Simulation summary

## Pd2CaSi2 (space group I4/mmm, #139), at 6 GPa
PET-MAD-S 1.6 (machine-learned potential) results
volume per atom: 16.5 Å^3/atom

## Ge3As4 (space group I-43d)
DFT-PBEsol results
volume per atom: 22.1 Å^3/atom